CH₃CHCHCH₂* on Rh(211); rev-vdW-DF2; d(C_ads–Rh_surf), shortest: 2.09 Å; longest carbon-carbon bond length in the adsorbate: 1.50 Å